Formula	Space group	Theory	Result
monoclinic NbCeTlO5	C2/c, #15	r2SCAN meta-GGA	mean atomic volume 18 Å³ per atom
monoclinic PtIr3Ge4	Pm, #6	r2SCAN meta-GGA	450 nm reflectance 47 %; 550 nm reflectance 46 %; 633 nm reflectance 47 %; 650 nm reflectance 47 %
tetragonal TaNaK2Te4	I-42m, #121	r²SCAN+rVV10	effective mass of electrons in the (001) plane 0.87 m_e; electron effective mass along the c axis 1.0 m_e
Sc4IrPd2Sn	R-3m	r2SCAN meta-GGA	imaginary dielectric function ε2 (interband only) at 3 eV 10; imaginary dielectric function ε2 (interband only) at 5 eV 13
orthorhombic Mg10Si3O14F4	Pnnm, #58	r2SCAN meta-GGA	elastic constant C44 96.7 GPa; elastic constant C55 104 GPa; elastic constant C66 92.1 GPa
orthorhombic Pd2LuSi	Pnma, #62	r2SCAN meta-GGA	rigidity modulus 57.9 GPa; Young's modulus (Y) 153 GPa; Poisson's ratio 0.32; density ρ 10.2 g/cc; K 144 GPa; elastic anisotropy (universal index) 0.17
tetragonal AlAg2Pd2	I4/mmm, #139	r2SCAN meta-GGA	elastic constant C11 208 GPa; elastic constant C12 82.4 GPa; elastic constant C13 118 GPa; elastic constant C33 163 GPa; elastic constant C44 63.1 GPa; elastic constant C66 39.7 GPa
monoclinic Bi2AgSr2	C2/m, #12	r²SCAN+rVV10	ε1 at 633 nm 5.2; absorptive part ε2 of the complex permittivity for 633 nm light 12
tetragonal ordered BaSe0.5S0.5	I41/amd, #141	r²SCAN+rVV10	hole effective mass in the ab plane 0.71 m_e; c-axis hole effective mass 1.3 m_e
Ni4IrGa5	P4/mmm	r2SCAN meta-GGA	absorption cross section per unit volume of a small sphere in water from 400 to 700 nm 21 μm²/μm³; absorption cross section per unit volume of a small sphere in water from 700 to 1350 nm 8.0 μm²/μm³
MnCuAu5	P4/mmm	r2SCAN meta-GGA	partial DOS of Mn 3d states at EF per eV and Mn atom 0.18; partial DOS of Cu 3d states at EF per eV and Cu atom 0.058; partial DOS of Au 5d states at EF per eV and Au atom 0.066
Ra3Sc2O5F2	I4/mmm	r2SCAN meta-GGA	n(Sc 3d) per atom summed over filled states 1.3; barycentre of the filled part of the Sc 3d band referenced to the valence band edge Ev -2.02 eV; n(O 2p) per atom summed over filled states 5.2; barycentre of the filled part of the O 2p band referenced to the valence band edge Ev -1.44 eV; n(F 2p) per atom summed over filled states 5.8; barycentre of the filled part of the F 2p band referenced to the valence band edge Ev -4.14 eV